Simulation summary

With r²SCAN, we obtain for an H atom (neighbours In at 1.81 Å (which has 4 O), Zn at 1.85 Å (4 O); nearest O at 2.48 and 2.63 Å) at an O vacancy holding two H (charge 0; as two H on metals; the missing O was bonded to 3 Ga; nearest metals Ga at 1.6 Å, Ga at 2.1 Å, Ga at 2.8 Å, Ga at 2.9 Å and Zn at 3.3 Å) in amorphous InGaZnO4 (cooled at 3 K/ps) (remark: such values missed their lab check, which had only other elements; a learned potential made the glass; includes a lasting rearrangement of the glass) a nuclear quadrupole coupling constant C_Q of ²H of 0.065 MHz and a quadrupolar asymmetry parameter ηQ of 0.03.